{"formula": "LaAl2In3Te6", "sg": "Cm", "xc": "DFT (PBEsol)", "G_VRH [GPa]": 15.39, "Young's modulus (Voigt–Reuss–Hill average) [GPa]": 40.53, "maximum phonon frequency at Γ (simulation cell) [cm^-1]": 239.4, "ΔE_mix vs. R3m LaInTe2 and R3m AlInTe2 [meV per atom]": 39.71, "isotropic Poisson ratio (VRH)": 0.317, "longitudinal wave speed cL in a polycrystal [km s⁻¹]": 3.078}
{"formula": "CsLaS2O8", "sg": "P-3m1", "xc": "DFT (PBEsol)", "G_VRH [GPa]": 10.66, "Young's modulus (Voigt–Reuss–Hill average) [GPa]": 27.28, "C11 [GPa]": 49.12, "C12 [GPa]": 24.10, "C13 [GPa]": 9.84}